Simulation summary

CH$_2$CH$_2$OH adsorbed on Mo(110) with a precoverage of 3.6 PF$_3$ nm⁻², 1.12 nm² cell; r²SCAN+rVV10//rev-vdW-DF2 (remark: the same calculation in rev-vdW-DF2 missed its lab check on clean surfaces); ΔE$_f$ (vs. CH$_4$(g), H$_2$O(g), H$_2$(g)): 0.65 eV; adsorption energy relative to that on the clean surface (positive = destabilized): -0.26 eV
an extra Ti atom in amorphous SiO2, mean over cells' lowest sites; HSE06 on r²SCAN geometries (remark: not checked against measurements; a learned potential made the glass); E(+2/+3) - E$_{VBM}$: 1.84 eV; E(+1/+2) - E$_{VBM}$: 3.28 eV; E(0/+1) - E$_{VBM}$: 4.84 eV
MoO$_2$Br$_2$* dissociation into MoOBr$_2$* and O* on Si-terminated Mo$_3$Si(110) with 14.8 preadsorbed H atoms per nm², 1.35 nm² cell; harmonic transition-state theory on r²SCAN+rVV10//rev-vdW-DF2 (remark: the same calculation in rev-vdW-DF2 missed its lab check on clean surfaces' barriers; the barrier may be too high, as the path starts above the reactants' lowest state; the layer rearranges into a higher form than its reference, and a lower one may exist; may be too fast, as any rise to the separated fragments isn't counted); log10 of the reactive sticking coefficient at 300 °C, neglecting site blocking by the layer: 0.0
GaF$_3$(01$\bar{1}$2) at its fivefold site, reaction Ga(py)* + 3 F* → Ga vacancy + GaF3(py)(g) (py = pyridine) at a top Ga atom (originally bonded to 5 F), 2.01 nm² cell; RPBE//r²SCAN+rVV10 (remark: not checked against measurements); desorption energy of the etching product: 1.97 eV
gaseous CoF(CO)3, name: tricarbonylfluorocobalt; binary-encounter-Bethe (BEB) theory on G0W0 levels//ωB97X-D3(BJ) (remark: not checked against measurements; a ground state's spin is unsure); total electron ionization (EI) cross-section maximum: 13.7 Å²; E(σ$_{max}$) for electron-impact ionization: 106 eV
non-crystalline In–Ga–Zn oxide with [In]:[Ga]:[Zn] = 4:1:1, O atom (bonded to 4 In; 2.55 Å from the defect) at interstitial H (charge -1; as a hydroxyl; nearest metals In at 2.4 Å, Ga at 2.5 Å, In at 2.5 Å, In at 2.6 Å and Zn at 2.7 Å); LAK on r²SCAN geometries (remark: such values missed their lab check; a learned potential made the glass; it may ionize in a larger cell; metals trap two of the electrons, and in HSE06 such forms are almost never as stable as charge +1; includes a lasting rearrangement of the glass); C_Q(¹⁷O): 2.71 MHz
oxygen vacancy (V_O) close to the interface of gallium-terminated GaAs(001) with Al$_2$O$_3$, 1.3 Å into the amorphous Al2O3 from interface 2, the lower cation-terminated (001) face of GaAs against Al2O3, at a site bonded to 2 Al + 1 Ga; TASK (remark: one site in one model; not converged with the cell's size; a lower structure may be missing; the same calculation in HSE06 missed its lab check); thermodynamic charge-state transition energy (+2/+1) from the valence band top of GaAs: 0.41 eV
reactant complex of the gas-phase protolysis Sc(MeCp)3 + CH3OH → Sc(CH3O)(MeCp)2 + MeCpH, singlet; MeCpH: 1-methylcyclopentadiene; ωB97X-D3(BJ); separation of the hydrogen and carbon atoms between which the reaction forms a bond: 1.95 angstrom; Mayer bond order of the H–C bond formed in the reaction: 0.15
rhenium in P6$_3$/mmc, #194, N in an interstitial position ($\mathrm{N_{i}}$), under 1 bar each of NH3 and H2, if no compound forms; r²SCAN+rVV10 on rescaled r²SCAN geometries (remark: the same calculation in r2SCAN missed its lab check on heats of solution); log10 of the nitrogen solubility (atoms per host atom) at 100 °C: -8.8; log10 of the nitrogen solubility (atoms per host atom) at 400 °C: -4.4; log10 of the nitrogen solubility (atoms per host atom) at 800 °C: -2.2
layered hexagonal (held flat) AlN with Zn on 8.33% of the cation sites and Ti on 8.33% of the cation sites, clamped to the wurtzite phase's (0001) plane at +2% biaxial strain, one quasi-random Al40Zn4Ti4N48 cell; r²SCAN+rVV10 (remark: not checked against measurements); a-axis length: 3.200 angstrom; lattice constant c: 4.357 angstrom
V_O–H pair near the Al$_2$O$_3$/GaN(0001) heterointerface, 4.8 Å into the amorphous Al2O3 from interface 1, the Ga face, (0001), of GaN against Al2O3; HISS (remark: one site in one model; shallow levels aren't counted; the passivant doesn't stay bonded at the defect; includes a wider rearrangement of the stack); stable charge state at the VBM of GaN: 3 e; charge state with the lowest formation energy for E$_F$ at the CBM of GaN: -1 e
hafnium oxide in Pca2$_1$, #29, pair made of Mg on the Hf site and Mg on the Hf site ($\mathrm{Mg_{Hf}}$–$\mathrm{Mg_{Hf}}$), charge -1, spin 1/2, about C1 symmetry, nucleus: Hf with 7 O at 2.04 to 2.50 Å, 3.25 Å from the atom with the most spin; HSE06 (remark: this charge is never the stable one; the electron may be partly the host's own; the isotropic part lacks core polarization); ¹⁷⁷Hf principal hyperfine coupling constant (smallest in magnitude): -1.66 MHz; ¹⁷⁷Hf A-tensor eigenvalue of intermediate magnitude: -1.86 MHz; hafnium-177 hyperfine interaction tensor eigenvalue farthest from zero: 4.75 MHz